DFT results

Compound; Space group; Case; Functional; Result
Mg₂Al₂Se₅; P3̄m1, No. 164; sheared by +4.5% between the [11̄00] and [0001] axes; rev-vdW-DF2; computed band gap Eg 1.12 eV
C5H8O3S2; P21/c; -; HSE06+D3; "d_min(C–first shell) 1.089 angstrom; first-shell C bond distance (max.) 1.323 angstrom"
MgSn₃O₄; P4mm, No. 99; under an applied pressure of 1 GPa; rev-vdW-DF2; electron effective mass 0.44 mₑ
LaY₂Lu₃O₉; Cm, No. 8; -; LDA; computed band gap Eg 3.68 eV